{"formula": "W5Ge3", "sg": "P6_3/mcm, No. 193", "case": "+2.25% (0001) biaxial strain", "xc": "RPBE", "density of states within about 0.4 eV of the Fermi level [states/eV per atom]": 0.721}